Simulation summary

DFT (r2SCAN) predicts that a neutral palladium-on-calcium antisite defect (Pd_Ca) in Ca2RhPdN (No. 123) (vs. pure elements, 40 atoms/cell) has a formation energy E_f of 2.41 eV.